Simulation summary

compound; system; method; result
gas-phase ligand exchange NiCp(NO) + Al(CH3)3 → Ni(CH3)(NO) + Al(CH3)2Cp; -; ωB97X-D3(BJ); "newly formed Al–C bond distance in product 2 2.26 angstrom; Mayer bond index for the Al-C bond formed in the second product 1.88; Hirshfeld charge of the aluminum atom in the second product 0.50 e"
reactant complex (RC) for the ligand-exchange reaction Al(C₂H₅)(CH₃)₂ + Zn(C₂H₅)₂ → Al(C₂H₅)₂(CH₃) + Zn(C₂H₅)(CH₃) in the gas phase; multiplicity = 1; ωB97X-D3(BJ); "distance between the Al and C atoms whose bond is broken in the reaction 2.00 angstrom; Mayer bond order for the aluminum–carbon bond that undergoes cleavage in the reaction 0.97; distance between the Zn and C atoms whose bond is broken in the reaction 2.06 angstrom; Mayer bond order for the zinc–carbon bond that undergoes cleavage in the reaction 0.73; Al–C distance (bond formed in the reaction) 2.29 angstrom; Mayer bond order for the aluminum–carbon bond established in the course of the reaction 0.32"
pre-reaction complex of the gas-phase protolysis AlH(CH₃)₂ + PH₃ → AlH(CH₃)(PH₂) + CH₄; multiplicity = 1; ωB97X-D3(BJ); "distance between the Al and C atoms whose bond is broken in the reaction 1.97 angstrom; Mayer bond order for the aluminum–carbon bond that undergoes cleavage in the reaction 1.04; distance between the H and P atoms whose bond is broken in the reaction 1.41 angstrom; Mayer bond order for the hydrogen–phosphorus bond that undergoes cleavage in the reaction 0.96; Al–P distance (bond formed in the reaction) 2.54 angstrom; Mayer bond order for the aluminum–phosphorus bond established in the course of the reaction 0.42"
gas-phase reaction between Al(CH₃)₃ and SiHCl yielding the insertion product Al(SiHClCH₃)(CH₃)₂; -; ωB97X-D3(BJ); "distance between the Al and C atoms of the reacting bond in the first reactant 1.96 angstrom; first-reactant Mayer bond order for the Al–C bond that undergoes reaction 1.05; net charge on the Al atom in reactant 1 by Hirshfeld partitioning 0.59 e"
the reactant complex of the gas-phase ligand exchange TaCp(CO)4 + AlCl3 → TaCl(CO)4 + AlCpCl2; singlet; ωB97X-D3(BJ); "Al–C distance (bond formed in the reaction) 4.20 angstrom; Mayer bond order for the aluminum–carbon bond established in the course of the reaction 0.00"
an intermediate of the gas-phase ligand exchange Al(C2H5)2(CH3) + Al(CH3)3 → Al(C2H5)(CH3)2 + Al(C2H5)(CH3)2; singlet, with both the old and the new bonds; ωB97X-D3(BJ); "Al-C distance (shorter bond that the reaction breaks) 2.13 Å; Al-C Mayer bond order (shorter bond that the reaction breaks) 0.57; Al-C distance (longer bond that the reaction breaks) 2.14 Å; Al-C Mayer bond order (longer bond that the reaction breaks) 0.56; aluminum–carbon distance of the shorter bond formed during the reaction 2.13 angstrom; Mayer BO of the shorter Al-C bond created by the reaction 0.62"